Simulation summary

Compound; Space group; Case; Method; Remark; Result
(112̄0) rhombohedral CoNiSi₄ surface; R3̄m; 5.7 Å thick; PET-OMat-S (machine-learned potential); -; surface energy per unit area 1.52 J m⁻²
(110) orthorhombic Ge₂N₂O surface; Cmc2₁; 14.8 Å thick; vdW-DF-cx; -; IP 6.55 eV
PtSeTe; -; sheet; HSE06@PBE; doubtful; electron affinity χ 4.37 eV
defect chalcopyrite HgGa₂Se₄; I4̄; Sb_Se, 1/20 substitution; DFT-PBEsol; -; substitution energy E_sub 1.76 eV
VO₂; -; film, in (100) orientation,, around 9 angstroms thick, outermost oxygen swapped out for sulfur; optB86b-vdW; -; "density of electronic states g(E) within roughly 0.2 eV on either side of the Fermi level 0.401 states/eV per atom; spin polarization near the Fermi level 80.06 %; highest spin moment of any atom 1.405 μ_B"
NbWS₄; -; neutral W_Nb in a sheet, 36-atom host supercell; GFN1-xTB (tight binding); -; density of electronic states g(E) within roughly 0.4 eV on either side of the Fermi level 0.509 states/eV per atom
orthorhombic PbO; Pmn2₁; isolated sheet, layer count 2; MACE-MPA-0+D3(BJ) (machine-learned potential); doubtful; cleavage energy 0.53 J m⁻²
Fe₂NiO₃; -; film, in (001) orientation,, around 13 angstroms thick, outermost iron swapped out for copper; DFT-PBEsol; -; magnetization M 1.05 μ_B/atom